Calculated properties

| Compound | Space group | Case | Functional | Total spin moment m_s of the cell [Bohr magnetons] | Largest atomic spin magnetic moment [Bohr magnetons] |
|---|---|---|---|---|---|
| trigonal GaAl5N4P2 | P3m1, no. 156 | point defect V_Al^{0} (site 1 of 5), simulation box of 36 atoms | GGA-PBEsol | 1 | 0.213 |
| trigonal barium manganese platinum oxide BaMnPtO6 | P312, no. 149 | point defect H_i^{0}, simulation box of 27 atoms | PBEsol+U | 4.001 | 2.943 |